Simulation summary

[optB88-vdW] filled skutterudite PrFe4P12 (remark: 4f moments left out): net spin moment = 0.00 Bohr magnetons per atom